Crystal & Space group & System & Functional & Remark & Result \\
\hline
YV2Pd9 & P4/mmm, tetragonal & - & DFT-PBEsol & - & average DOS within approximately ±0.4 eV of the Fermi level 0.765 states/eV per atom; spin polarization near the Fermi level 64.50 %; largest single-site spin moment (m_max) 0.991 Bohr magnetons \\
W3MoGeSi7 & Imm2, orthorhombic & Zr_W (next to 1 Ge and 9 Si), 1 in every 9 substituted & HSE12s & - & average DOS within approximately ±0.4 eV of the Fermi level 0.171 states/eV per atom \\
Mg4HfAg5 (101) surface & P4/mmm, tetragonal & t_film = 12.5 Å & mBEEF & - & work function 3.9 eV \\
TaVW4 & P4/mmm, tetragonal & - & MACE-MPA-0 (machine-learned potential) & without LO-TO splitting & top zone-centre optical mode 273 cm^-1 \\